dissociation of adsorbed MoOI into adsorbed MoO and I on Mo(110)
functional: rev-vdW-DF2
remark: this method missed its lab check
activation barrier relative to the adsorbed reactant: 0.33 eV

Br transfer from adsorbed SiHBr to the Si/Ti-terminated C54-TiSi2(131) surface (unit cell with a < b < c) to give SiH* and Br*
functional: RPBE//rev-vdW-DF2
activation barrier relative to the adsorbed reactant: 0.03 eV

the reaction SiCl3CH3* → CH3* + SiCl3* on Ni-terminated δ-Ni2Si(100) (axes b < a < c)
functional: optB88-vdW//rev-vdW-DF2
remark: the same calculation in rev-vdW-DF2 missed its lab check
activation barrier relative to the adsorbed reactant: 0.86 eV
transition-state energy relative to the gas-phase reactant: -0.23 eV

reaction AlCpCl* → Al(Cp)* + Cl* on Al-terminated Al3Ti(110)
functional: RPBE//rev-vdW-DF2
activation barrier relative to the adsorbed reactant: 0.17 eV

decomposition of surface-bound SiF3N(CH3)2 to surface-bound N(CH3)2 and SiF3 on silicon-terminated TaSi2(10-12)
functional: r²SCAN+rVV10//rev-vdW-DF2
remark: the same calculation in rev-vdW-DF2 missed its lab check
activation barrier relative to the adsorbed reactant: 0.33 eV
transition-state energy relative to the gas-phase reactant: -0.31 eV

MoO(NH2)Cl4* rearrangement to MoO(HCl)(NH)Cl3* over Mo/N-terminated β-Mo2N(001)
functional: r²SCAN+rVV10//rev-vdW-DF2
remark: the same calculation in rev-vdW-DF2 missed its lab check; may include the slab's own magnetism
activation barrier relative to the adsorbed reactant: 2.04 eV

SiCl3I(ads) → SiCl2I(ads) + Cl(ads) on NiSi(111) with mixed Ni/Si termination
functional: RPBE//rev-vdW-DF2
remark: the reactant is unbound in this method, so this means little
activation barrier relative to the adsorbed reactant: 0.94 eV

the reaction Ru(dmbd)* → Ru(CH3C(CH)C(CH2)CH3)* + H* on Ru(0001), dmbd: 2,3-dimethylbutadiene
functional: optB88-vdW//rev-vdW-DF2
remark: the same calculation in rev-vdW-DF2 missed its lab check
activation barrier relative to the adsorbed reactant: 0.58 eV

surface reaction RhCl(PF3)(a) → RhCl(a) + PF3(a) on Si-terminated MnP-structured RhSi(011) (axes b < a < c)
functional: RPBE//rev-vdW-DF2
remark: a much lower path may exist
activation barrier relative to the adsorbed reactant: 1.40 eV

the reaction BH2OCH(CH2N(CH3)2)(CH3)* → dmap* + BH2* on Ni(111), dmap: 1-dimethylamino-2-propoxide
functional: rev-vdW-DF2
remark: this method missed its lab check
activation barrier relative to the adsorbed reactant: 1.08 eV
transition-state energy relative to the gas-phase reactant: -0.65 eV

CH2CH* → CH2* + CH* on the N-terminated ε-TaN(10-11) surface
functional: optB88-vdW//rev-vdW-DF2
remark: the same calculation in rev-vdW-DF2 missed its lab check
activation barrier relative to the adsorbed reactant: 1.03 eV

decomposition of surface-bound CHCHCC to surface-bound C2H2 and C2 on silicon-terminated CoSi2(111)
functional: optB88-vdW//rev-vdW-DF2
remark: the same calculation in rev-vdW-DF2 missed its lab check
activation barrier relative to the adsorbed reactant: 1.07 eV

surface reaction Ir(CO)4_ads → Ir(CO)3_ads + CO_ads over Ir(111)
functional: r²SCAN+rVV10//rev-vdW-DF2
remark: the same calculation in rev-vdW-DF2 missed its lab check; a ligand is bound by another atom than usual
activation barrier relative to the adsorbed reactant: 0.10 eV

Al(CH3)F* → AlF* + CH3* on Al-terminated γ-TiAl(110)
functional: rev-vdW-DF2
remark: this method missed its lab check; only an estimate, as no saddle converged; the top lies below the separated reactants or products
activation barrier relative to the adsorbed reactant: 0.53 eV

reaction AlH2(N(CH3)3)* → AlH(N(CH3)3)* + H* on Al-terminated θ-CuAl2(001)
functional: rev-vdW-DF2
remark: this method missed its lab check; the surface itself rearranges
activation barrier relative to the adsorbed reactant: 0.53 eV

reaction AlH3(N(CH3)3)* → AlH2(N(CH3)3)* + H* on Al/Ni-terminated NiAl(110) precovered with 2.4 acac per nm², 1.64 nm² cell, acac: acetylacetonate
functional: r²SCAN+rVV10//rev-vdW-DF2
remark: the same calculation in rev-vdW-DF2 missed its lab check on clean surfaces' barriers
activation barrier relative to the adsorbed reactant: 0.24 eV
transition-state energy relative to the gas-phase reactant: -1.93 eV

reaction MoH2Cp2* → MoH2(cyclo[CCHCHCHCH])(Cp)* + H* on Si-terminated Mo3Si(110)
functional: RPBE//rev-vdW-DF2
remark: the reactant is unbound in this method, so this means little
activation barrier relative to the adsorbed reactant: 0.29 eV

reaction BC* → B* + C* on Ru/Si-terminated CsCl-type RuSi(110)
functional: r²SCAN+rVV10//rev-vdW-DF2
remark: the same calculation in rev-vdW-DF2 missed its lab check; the surface itself rearranges
activation barrier relative to the adsorbed reactant: 1.20 eV

the reaction MoBr3* → MoBr2* + Br* on Si-terminated tetragonal MoSi2(112)
functional: rev-vdW-DF2
remark: this method missed its lab check
activation barrier relative to the adsorbed reactant: 0.08 eV

CH3NH* dissociation to CH2NH* + H* on Si-terminated PtSi(011) (cell axes ordered b < a < c)
functional: optB88-vdW//rev-vdW-DF2
remark: the same calculation in rev-vdW-DF2 missed its lab check
activation barrier relative to the adsorbed reactant: 0.90 eV

Al–Cl scission on Al/Ir-terminated IrAl(110) (*Al(N(CH3)2)Cl → *Al(N(CH3)2) + *Cl)
functional: optB88-vdW//rev-vdW-DF2
remark: the same calculation in rev-vdW-DF2 missed its lab check
activation barrier relative to the adsorbed reactant: 0.93 eV

the reaction Rh(acac)3* → Rh(acac)2* + acac* on Rh(111) precovered with 10.2 Si per nm², 1.57 nm² cell, acac: acetylacetonate
functional: optB88-vdW//rev-vdW-DF2
remark: the same calculation in rev-vdW-DF2 missed its lab check on clean surfaces' barriers; the saddle is mainly another motion than the bond's breaking
activation barrier relative to the adsorbed reactant: 0.39 eV
transition-state energy relative to the gas-phase reactant: -1.74 eV

cyclo[CCHCHCHCH](a) → cyclo[CCCHCHCH](a) + H(a) step on a NbSi2(10-12) slab with Si termination
functional: r²SCAN+rVV10//rev-vdW-DF2
remark: the same calculation in rev-vdW-DF2 missed its lab check; the surface itself rearranges
activation barrier relative to the adsorbed reactant: 1.19 eV

formation of SiCl* and Me-amd* from SiClN(C(CH3)(NCH3))(CH3)* on the Si-terminated (011) facet of IrSi (indexed with b < a < c), Me-amd: N,N'-dimethylacetamidinate
functional: r²SCAN+rVV10//rev-vdW-DF2
remark: the same calculation in rev-vdW-DF2 missed its lab check
activation barrier relative to the adsorbed reactant: 1.14 eV